First-principles data

compound & symmetry & theory & result & experimental value \\
\hline
BiTi$_{2}$O$_{5}$ & C2/m & r²SCAN+U+rVV10 & mass per unit volume 6.03 g cm⁻³; E$_{hull}$ (compound itself excluded from the hull) 129 meV atom⁻¹ & - \\
Fe3GaC & R-3m & r²SCAN & mass per unit volume 7.34 g cm⁻³; E$_{hull}$ (compound itself excluded from the hull) 134 meV atom⁻¹; cohesive energy 4.86 eV atom⁻¹; density of states at the Fermi energy 0.45 per eV per atom & - \\
1T-VS$_{2}$ & - & r²SCAN+rVV10 & mass per unit volume 3.62 g cm⁻³; E$_{hull}$ (compound itself excluded from the hull) 27 meV atom⁻¹; cohesive energy 4.73 eV atom⁻¹; density of states at the Fermi energy 0.15 per eV per atom & - \\
LaCo2AlO5 & P1 & r²SCAN+U & mass per unit volume 6.37 g cm⁻³; E$_{hull}$ (compound itself excluded from the hull) 52 meV atom⁻¹ & - \\
VF$_{4}$ & P2$_{1}$/c & r²SCAN & mass per unit volume 3.30 g cm⁻³; E$_{hull}$ (compound itself excluded from the hull) -30 meV atom⁻¹; cohesive energy 4.74 eV atom⁻¹ & density = 3.15 g/cm³ (293 K, pyknometry), cohesive energy = 4.63 eV per atom (heats of formation) \\
NiW$_{2}$O$_{7}$ & P-1 & r²SCAN+U+rVV10 & mass per unit volume 7.96 g cm⁻³; E$_{hull}$ (compound itself excluded from the hull) 27 meV atom⁻¹ & - \\
VPS$_{3}$ & Pnnm & r²SCAN+rVV10 & mass per unit volume 3.20 g cm⁻³; E$_{hull}$ (compound itself excluded from the hull) 95 meV atom⁻¹; cohesive energy 4.24 eV atom⁻¹ & - \\
Ti$_{4}$ON$_{4}$ & Cm & r²SCAN & mass per unit volume 4.74 g cm⁻³; E$_{hull}$ (compound itself excluded from the hull) 40 meV atom⁻¹; cohesive energy 6.59 eV atom⁻¹; density of states at the Fermi energy 0.33 per eV per atom & - \\